Compound, Space group, Case, Method, Remark, Result
InGaO3, R-3, interstitial H, hybrid DFT (HSE06), -, transition level above valence band (+1/0) 3.40 eV; transition level below conduction band (+1/0) 0.02 eV
Ni2P2Se3S3, "P1, #1", "(112)-oriented surface, top layer S (out of PS), then Se, Ni, P (out of PS) and S, from the bulk band edges", hybrid DFT (HSE06), -, ionization energy 6.39 eV
Bi0.875Y0.125VO4, "I4_1/amd, #141", chemically disordered alloy, hybrid DFT (HSE06), -, calculated band gap 3.89 eV
HZO, "Pc, #7", "yttrium substitutional on zirconium paired with a fluorine substitutional on oxygen, an ordered alloy", PBE0, -, transition level above valence band (+1/0) 0.85 eV
goethite (ferric oxyhydroxide), "Pnma, #62", "(100)-oriented surface, top layer O, then H", r²SCAN+U, -, filled surface states above valence top 0.19 eV; tensile surface stress averaged over directions 0.7 N/m
CdSiP1.25As0.75, "I-42d, #122", chemically disordered alloy, DFT (r2SCAN), -, formation energy -0.25 eV/atom
beta-gallium(III) oxide, "C2/m, #12", zinc substitutional on gallium paired with a hafnium substitutional on gallium, hybrid DFT (HSE06), shallow levels aren't counted, highest stable charge 1 e; lowest stable charge 0 e
C12H16CaK2N12O16, C2/m, "Li on Ca's site, in equilibrium with the phases into which the crystal would decompose", r²SCAN+rVV10 with HSE06 band edges, further charges may be stable, formation energy with Fermi level at valence band top (charge 0) 1.62 eV; formation energy with Fermi level at valence band top (charge -1) 3.87 eV